Formula; Space group; System; Functional; Remark; Result
BuSH adsorbed on hydroxylated anatase TiO2(001), with 4.7 terminal OH per nm²; -; coverage 0.78 per nm², intact; r2SCAN+rVV10; "not checked against measurements; the real surface's reconstruction is left out"; ΔE_ads (negative means binding) -0.79 eV
Cl_O in amorphous In-Ga oxide (In:Ga = 3:1); -; site: O, original coordination: 2 Ga (1.84, 1.98 Å) + 2 In (2.24, 2.43 Å), Fermi level: CBM, reference states: ½Cl2 and ½O2; HSE06; "a learned potential made the glass; not checked against measurements; one site in one model; includes a lasting rearrangement of the glass"; "charged-state formation energy (q = +1) 1.88 eV; charged-state formation energy (q = -1) 2.88 eV"
silicon (100) surface in the 2×1 reconstruction with one fluorine atom bonded to each dimer atom; -; "F atom (bonded to Si of the surface; one of 2 alike) of reacted XeF2 (split into Xe (with no bond to the surface) and 2 × F (on Si)), coverage = 0.85/nm2"; r2SCAN+rVV10; other products may be lower; "F–Si bond length to the surface 1.58 Å; height along the surface normal, measured from the adsorbate-free slab's topmost heavy atom -0.1 Å"
gas-phase ion-pair process e⁻ + NiI(NH2) → NiI⁺ + NH2⁻ + e⁻; -; -; r2SCAN-D4//ωB97X-D3(BJ); "not checked against measurements; a ground state's spin is unsure"; 0 K thermochemical threshold energy 10.80 eV
dissociation of adsorbed HCl into adsorbed Cl and adsorbed H on Si-terminated RhSi(011) with the MnP structure (b < a < c setting); -; -; r2SCAN+rVV10//rev-vdW-DF2; the same calculation in rev-vdW-DF2 missed its lab check; "activation energy from the adsorbed reactant 0.11 eV; transition-state energy referenced to the vapour-phase reactant -0.26 eV"
the gas-phase reaction GeH3(iPr) → GeH4 + propene; -; -; CCSD(T)//ωB97M-V; not checked against measurements; ΔH‡_298K for a single step 404.8 kJ mol⁻¹
gas-phase dissociative electron attachment e⁻ + SiMe2(SiH3) → SiMe(SiH3) + CH3⁻; -; -; ωB97M-V//ωB97X-D3(BJ); not checked against measurements; 0 K thermochemical threshold energy 2.69 eV
gas-phase reaction Sn(dmap)2 + H2O → Sn(OH)(dmap) + Hdmap; -; dmap: 1-dimethylamino-2-propoxo; PBE0-D3(BJ); not checked against measurements; "298 K reaction enthalpy 41.6 kJ mol⁻¹; reaction entropy at 298 K and 1 bar 60 J/(mol K)"
amorphous Al2O3 with 7.2 OH per nm²; -; "reaction WF6 → WF5* + F* at a full inhibitor layer of bis(dimethylamino)dimethylsilane (bound by SiMe2(NMe2)2 + H* → SiC4H12N* + C2H7N; 1.8 per nm²), less one molecule per cell,, 1.11 nm² cell"; HSE06-D3(BJ)//r2SCAN+rVV10; "not checked against measurements; one patch of a glass that a learned potential made; other bonds change too; the slab has a lower form"; reaction energy to the adsorbed products, relative to the separated reactants -2.12 eV
loss of one H atom from adsorbed CH3N(CH3)CH2C(CH3)O to the Cu(111) surface, leaving CH3N(CH3)CH2C(CH2)O* and H*; -; -; RPBE//rev-vdW-DF2; the reactant is unbound in this method, so this means little; activation energy from the adsorbed reactant 1.22 eV
the gas-phase ion-pair formation e⁻ + SnH(NH2)2 → SnH(NH2)⁺ + NH2⁻ + e⁻; -; -; CCSD(T)//ωB97X-D3(BJ); not checked against measurements; 0 K thermochemical threshold energy 9.37 eV
HCl on the Al/Sc-terminated (111) surface of Al3Sc at an initial Cl coverage of 8.6 atoms nm⁻²; -; in-plane cell area 1.16 nm²; RPBE//rev-vdW-DF2; the same calculation in rev-vdW-DF2 missed its lab check on clean surfaces; binding energy to the surface (negative if bound) 0.20 eV
SnO2 (P42/mnm) with Zr on 3.12% of the Sn sites (8.6×10²⁰ cm⁻³); -; periodic array of neutral dopants, at the undoped r2SCAN lattice, no spin-orbit coupling; HSE06 on r2SCAN geometries; not checked against measurements; Ω_cell × rms electron–dopant matrix element M_kk′ for k and k′ 0.66 Å⁻¹ apart at 1.28 eV from the band edge 73 eV Å³
gaseous CrO2Cl(NH2); -; name: amidochlorodioxochromium; ωB97X-D3(BJ); -; "net atomic charge of chromium in the Hirshfeld scheme 0.72 e; Hirshfeld partial charge on each oxygen atom -0.27 e; net atomic charge of chlorine in the Hirshfeld scheme -0.20 e; Hirshfeld fragment charge of the amide (NH2) ligand 0.02 e"
the reaction SiH2Cl2* → SiH2Cl* + Cl* on Si-terminated NbSi2(10-12); -; -; r2SCAN+rVV10//rev-vdW-DF2; the same calculation in rev-vdW-DF2 missed its lab check; "activation energy from the adsorbed reactant 0.19 eV; transition-state energy referenced to the vapour-phase reactant -0.74 eV"
orthorhombic CaIr2B2; Fddd, no. 70; relaxed using the r2SCAN functional, a the shortest axis and c the longest; PBEsol + Boltzmann transport with a constant mean free path; not checked against measurements; "Δρ_⊥/ρ_0 (orbital, averaged over three axes, Bλ = 100 T·nm) 1.7 %; Δρ_⊥/ρ_0 (orbital, averaged over three axes, Bλ = 1000 T·nm) 53 %; orbital Δρ_∥/ρ_0 averaged over three axes at Bℓ = 100 T·nm 0.85 %; orbital Δρ_∥/ρ_0 averaged over three axes at Bℓ = 1000 T·nm 15 %"
amorphous phase of In-Ga-Zn-O with 1:3:2 cation stoichiometry; -; "O atom (bonded to 1 In and 2 Ga; 2.54 Å from the defect) at an O vacancy holding one H (charge -1; as H on metal; the missing O was bonded to 1 In and 2 Ga; nearest metals Ga at 1.5 Å, Ga at 1.7 Å, In at 2.7 Å, Zn at 3.1 Å and In at 3.5 Å)"; LAK on r2SCAN geometries; "such values missed their lab check; a learned potential made the glass; metals trap two of the electrons, and in HSE06 such forms are almost never as stable as charge +1"; C_Q (e²qQ/h) of ¹⁷O 4.63 MHz
the reaction SiHF3* → SiHF2* + F* on Ir(211); -; -; RPBE//rev-vdW-DF2; "it probably has a faster way to split; DFT didn't follow the whole path; the reactant is unbound in this method, so this means little"; activation energy from the adsorbed reactant 1.00 eV
monoclinic HfO2 (P21/c) containing W substituents at 6.25% of cation sites, with charge neutrality kept by cation vacancies at 3.12% of cation sites; -; fully relaxed, single Hf29W2O64 SQS; r2SCAN; not checked against measurements; energy relative to the polar o-phase (Pca2_1) -61.6 meV per formula unit
N substituting for one Si atom at a depth of 5.1 Å in Si-terminated PtSi(011); -; indexed with b < a < c, N off-site after relaxation; rev-vdW-DF2; "this method missed its lab check on pure metals; a whole plane shifted sideways, so it may depend on the slab's size"; formation energy of substitutional N at the Si site relative to NH3(g) − 3/2 H2(g) and Si(s) 3.40 eV
single gas-phase pair of neutral Cs and La atoms; -; lowest-energy state found, separate α and β spatial orbitals; scalar-relativistic CCSD(T); "less sure, as one determinant describes the pair poorly; unlike r2SCAN's"; net number of unpaired spins at a separation of 2.8 Å 2
bare W(110) slab; -; "C atom (bonded to O and 2 C, and to W of the surface; one of 2 alike) of intact adsorbed hexafluoroacetylacetone (enol), coverage = 0.88/nm2"; RPBE ΔSCF on r2SCAN+rVV10 geometries; its lab check passed, but had no case like this; C 1s binding energy (referenced to the Fermi level, calibrated to one measured line) 285.57 eV
C in place of one Rh atom in the top plane of the Rh(100) surface; -; C relaxes off the site; r2SCAN+rVV10 on rescaled rev-vdW-DF2 geometries; the same calculation in rev-vdW-DF2 missed its lab check on pure metals; "energy cost of replacing one rhodium atom by carbon, relative to gaseous CH4 less 2 H2 and to solid rhodium 1.66 eV; energy of segregation from the corresponding site 3.7 Å deep to this site (negative if favorable) -2.11 eV"
amorphous InGaZnO4; -; "O atom (bonded to 1 In and 2 Ga; 2.90 Å from the defect) at an O vacancy holding one H (charge +1; as H on metal; the missing O was bonded to 3 In and 1 Ga; nearest metals In at 2.2 Å, Ga at 2.3 Å, In at 2.3 Å, In at 2.7 Å and Ga at 3.6 Å)"; HSE06 on r2SCAN geometries; "such values missed their lab check; a learned potential made the glass"; C_Q (e²qQ/h) of ¹⁷O 5.43 MHz